With GGA-PBE, we obtain for GdScTe<sub>2</sub> in R-3m (uniaxial strain ∥ [1-100]: -0.8%) (remark: doubtful) an electronic density of states near the Fermi level (within about 0.2 eV) of 1.005 states/eV per atom and a spin polarisation of the electronic states near the Fermi level of -44.18 %. With DFT-LDA, we obtain for Ga<sub>2</sub>SbBr in P-6m2 an electronic density of states near the Fermi level (within about 0.2 eV) of 0.227 states/eV per atom. With GFN1-xTB (tight binding), we obtain for a sheet of NbS2 (-1.5% uniaxial strain in its plane, at right angles to a shortest lattice vector) an electronic density of states near the Fermi level (within about 0.2 eV) of 1.456 states/eV per atom, a total energy per atom referenced to zero strain of 0.909 meV per atom and a uniaxial stress (tension positive) of -0.734 N/m. With PBE+SOC, we obtain for SrTl in Pm-3m an electronic density of states near the Fermi level (within about 0.2 eV) of 0.601 states/eV per atom and an average band velocity magnitude at E<sub>F</sub> of 7.114 10⁵ m/s. With DFT-LDA, we obtain for a sheet of GeIn2STe3 an electronic density of states near the Fermi level (within about 0.2 eV) of 0.279 states/eV per atom and a mean 2D Young's modulus of 86.11 N/m. Calculations on Ag2In2Si in Cm (at 4 GPa) with DFT-LDA yield an electronic density of states near the Fermi level (within about 0.2 eV) of 0.344 states/eV per atom. With DFT-LDA, we obtain for PbGe3 in P3m1 an electronic density of states near the Fermi level (within about 0.2 eV) of 0.215 states/eV per atom, an average band velocity magnitude at E<sub>F</sub> of 4.225 10⁵ m/s, an isotropic shear modulus μ (Hill approximation) of 34.40 GPa, a Young's modulus (Voigt–Reuss–Hill average) of 85.93 GPa, a single-crystal elastic constant C11 of 103.8 GPa and a single-crystal elastic constant C12 of 35.60 GPa. With LDA (VWN), we obtain for Ru<sub>2</sub>CuNi in Pmmm ((001) biaxial strain, ε<sub>∥</sub> = +3%, ε<sub>⊥</sub> = 0) an electronic density of states near the Fermi level (within about 0.2 eV) of 1.255 states/eV per atom and an average band velocity magnitude at E<sub>F</sub> of 3.160 10⁵ m/s. Calculations on SbAs<sub>7</sub> in Pm with DFT-LDA (remark: doubtful) yield an electronic density of states near the Fermi level (within about 0.2 eV) of 0.104 states/eV per atom. With GGA-PBEsol, we obtain for Ga<sub>2</sub>Ge<sub>2</sub>Te<sub>5</sub> in P-3m1 an electronic density of states near the Fermi level (within about 0.2 eV) of 0.426 states/eV per atom. With GGA-PBE, we obtain for Co2PtRh in Cmmm an electronic density of states near the Fermi level (within about 0.2 eV) of 1.347 states/eV per atom, an average band velocity magnitude at E<sub>F</sub> of 3.067 10⁵ m/s, a spin polarisation of the electronic states near the Fermi level of -45.42 %, a maximum local spin moment of 1.865 μB, a Drude ħω_p (rms average over x, y and z) of 6.496 eV and a ⟨ρλ⟩ (orientational average) of 5.469 10⁻¹⁶ Ω m². Calculations on Zr<sub>2</sub>VCo<sub>3</sub>Si<sub>3</sub> in Amm2 with GGA-PBE yield an electronic density of states near the Fermi level (within about 0.2 eV) of 0.787 states/eV per atom.